HSEsol gives a neutral Sn vacancy defect in ScZnSn (Pnma, orthorhombic) (24-site supercell) a DOS within ~0.4 eV of E$_{F}$ of 0.414 states/eV per atom.
HSE06 gives a neutral As vacancy defect in La$_{8}$PtAs$_{3}$Te$_{4}$ (R$\bar{3}$m, rhombohedral) (32-atom supercell, elemental reference states) (remark: doubtful: it includes the strain energy of another functional's geometry) an E$_{f}$ of 4.22 eV.
HSE06 predicts that Ba$_{2}$RuIrGa$_{6}$ (Fm$\bar{3}$m, cubic) has a DOS within ~0.4 eV of E$_{F}$ of 0.318 states/eV per atom.
r2SCAN+SOC predicts that Cd on the Zn site (site 6 of 6) in ZnO (P3m1, trigonal) (site fraction 1/18) has a calculated largest E$_{g}$ near the Fermi energy of 1.017 eV and a calculated HOMO-LUMO gap of 1.017 eV. In experiments on undoped ZnO (wurtzite, P63mc), the band gap is 3.37 eV.
PBEsol gives KNa$_{2}$VO$_{4}$ (I$\bar{4}$2m, tetragonal) a lowest optical phonon frequency at Γ (imaginary shown as negative) of 103.9 cm^-1.
r²SCAN predicts that a sheet of Sc2O2ClBr (remark: doubtful) has a valence band maximum below the vacuum level of 7.75 eV.
r2SCAN+SOC gives the (100) face of HfZr$_{5}$N$_{5}$ (C2/m, monoclinic) (4.8 Å slab) an E$_{surf}$ of 2.98 J m⁻².
MACE-MPA-0 (machine-learned potential) predicts that Ti on the vanadium site (site 1 of 2) in VSb$_{2}$Se$_{4}$ (P$\bar{1}$, triclinic) (site fraction 1/4) (remark: doubtful: it includes the strain energy of another functional's geometry) has a substitution energy E$_{sub}$ of -0.95 eV.